Calculated properties

AuAlSe2 (C2/c, #15) / PET-OMat-S (machine-learned potential) / bulk modulus B0: 56 GPa
Ir2CuAl6 (P-3m1, #164) / DFT (PBEsol) / bulk modulus B0: 126 GPa
B6Ge (R-3m, #166) / DFT (PBEsol) / bulk modulus B0: 163 GPa
NaHfZrN3 (C2/m) / MACE-MPA-0 (machine-learned potential) / bulk modulus B0: 126 GPa
ordered NbRhSb0.25As0.75 (P-43m, #215) / DFT (PBEsol) / bulk modulus B0: 180 GPa
CsRbSn2O3 (R-3m, #166) / DFT-LDA / bulk modulus B0: 30 GPa
CdHg2Te2Se (Cmc21) / GAM / bulk modulus B0: 29 GPa
KNaTe (P-62m, #189) / SevenNet-l3i5 (machine-learned potential) / bulk modulus B0: 19 GPa
B3PAsSb (Imm2, #44) / vdW-DF / bulk modulus B0: 112 GPa
Co2RuSi2 (I4/mmm, #139) / HSE06 hybrid DFT / bulk modulus B0: 230 GPa
Ba2CaSi6 (R-3, #148) / PET-OMAD-S (machine-learned potential) / bulk modulus B0: 55 GPa
Ga4PAs2Sb (R3m) / DFT (PBEsol) / bulk modulus B0: 66 GPa